crystal	symmetry	case	method	remark	result
HF/α-MoO3(010) adsorption system (3.1 molecules nm⁻², initially clean surface)	-	simulation cell with a 1.29 nm² cross-section parallel to the surface	HSE06//r2SCAN+rVV10	the slab may be too thin	shift of the vacuum level from the unmodified surface, relative to the potential deep in the slab 0.05 eV
intermediate of the gas-phase ligand exchange Ir(acac)(CO)2 + SiCl4 → IrCl(CO)2 + SiCl3OC(CH3)(CHC(CH3)(O))	-	singlet, with both the old and the new bonds; acac: acetylacetonate	ωB97X-D3(BJ)	-	entropy minus the summed entropies of the isolated reactants, all at 1 bar and 298 K -181.5 J/(mol K); net charge of the first reactant fragment from Hirshfeld population analysis 0.35 e
elementary step Al(CH3)* → Al* + CH3* on the (211) surface of rhodium	-	-	harmonic transition-state theory on rev-vdW-DF2	this method missed its lab check on barriers	log10(kf/s⁻¹) at 200 °C 8.2; log10(kf/s⁻¹) at 300 °C 8.8; log10(kf/s⁻¹) at 400 °C 9.3; log10 of the reverse rate coefficient in s⁻¹ per surface site at 300 °C, for unit coverages of the reacting species 8.8
gas-phase dissociative ionization e⁻ + Hf(NMe2)2(OiPr) → Hf(NMe2)(OiPr)⁺ + NMe2 + 2 e⁻	-	-	B2GP-PLYP-D3(BJ)//ωB97X-D3(BJ)	not checked against measurements	thermochemical threshold at 0 K 9.50 eV
cubic Sc2O3	Ia-3	vacancy-H pair (Vac_Sc–H_i), charge -2, on the Sc site with 6 O at 2.08 to 2.16 Å, atom: Sc with 6 O at 1.99 to 2.22 Å, 3.2 Å from the defect	r2SCAN ΔSCF	such values missed their lab check, which had only other elements	Sc 2p BE shift referenced to the same crystallographic site in the pristine host -0.85 eV; Sc 2p core-level shift with respect to the site-averaged pristine bulk value -0.77 eV; initial-state Sc 2p binding-energy shift with respect to the corresponding site in the pristine crystal -0.85 eV; final-state relaxation contribution to the Sc 2p BE shift from the perfect-lattice value at the same site 0.00 eV
WGe2	Pnma	r2SCAN cell and atomic positions, with c > a > b	PBEsol + Boltzmann transport with a constant relaxation time	the same calculation in r2SCAN missed its lab check on Hall coefficients for a constant mean free path; a component's sign depends on the scattering that is assumed	weak-field ordinary Hall coefficient at 295 K with the magnetic field along the a axis 3.52 ×10⁻¹⁰ m³/C; normal Hall coefficient at 295 K (low field along b, negative for n-type conduction) -54.6 ×10⁻¹⁰ m³/C; low-field ordinary RH (295 K, H ∥ c) -21.2 ×10⁻¹⁰ m³/C; ordinary RH at 295 K (low-field limit, directional average, negative if electron-like) -24.1 ×10⁻¹⁰ m³/C
gas-phase reaction TeCl(OiPr) → TeCl + OiPr	-	-	CCSD(T)//PBE0-D3(BJ)	not checked against measurements; spin-orbit coupling is treated only roughly	BDE at 298 K 233.5 kJ mol⁻¹
SF3⁻ formation by electron attachment to gas-phase SOF3 with loss of a neutral oxygen atom	-	-	r2SCAN-D4//ωB97X-D3(BJ)	not checked against measurements	thermochemical threshold at 0 K 1.53 eV